At the transition-state theory on optB88-vdW//r²SCAN+rVV10 level, the reaction aniline → NHPh* + H* (by N-H scission, opening one of the surface's Si-O bonds) on methylated a-SiO2 (SiOCH model) with 2.8 Si-CH3 and 1.4 OH per nm² (1.45 nm² cell, gas at 10 Pa) (remark: r2SCAN+rVV10 missed its lab check on sticking probabilities; one patch of a glass that a learned potential made; the slab may have a lower form) shows a Arrhenius activation energy of the reaction from the adsorbed state (250 °C) of 1.51 eV, a log10 of the rate constant of the reaction from the adsorbed state in s⁻¹ (250 °C) of -2.4, a log10 of the reverse rate constant in s⁻¹ (250 °C) of 3.5 and a log10 of the forward rate per site in s⁻¹, ignoring the reverse reaction (250 °C) of -5.8.
At the r2SCAN level, an In atom (bonded to 5 O; 3.34 Å from the defect) at interstitial H (charge -1; as H on metal; nearest metals In at 1.9 Å, In at 2.3 Å, Ga at 3.2 Å, In at 3.2 Å and In at 3.3 Å) in underdense amorphous InGaZnO4 of density 5.53 g/cm³ (remark: such values missed their lab check, which had only other elements; a learned potential made the glass; usually not the lowest form at this charge) shows a quadrupole coupling C_Q of ¹¹⁵In of 271 MHz and a field-gradient asymmetry η of 0.48.
According to r²SCAN+rVV10, the 180° domain wall on (010) in polar orthorhombic (Pca21) HfO2 (with the tetragonal pattern kept and the polar layers shifted by half a cell, at -3% biaxial strain across the polar axis) has a mean bond length of Hf (inside a domain) of 2.117 Å, a mean bond length of Hf (at the wall) of 2.150 Å and a mean bond length of Hf (at the moving wall's transition state) of 2.179 Å.
At the r²SCAN+rVV10 level, an F atom (bonded to 3 Ru of the surface) of the adsorbed product of the step MoF6 → MoF5* + F* on uncovered (0001) face of ruthenium (coverage 0.99 per nm²) (remark: the product may have lower forms) shows a shortest bond length F-Ru (to the surface) of 2.23 Å, a longest bond length F-Ru (to the surface) of 2.25 Å and a height above the adsorbate-free surface's top heavy atom of 1.6 Å.